{"formula": "ZrO2", "sg": "P42/nmc", "case": "Gd on Zr's site", "xc": "DD-RSH-CAM", "displacement of the Gd atom from the lattice site (charge +1) [Å]": 0.08}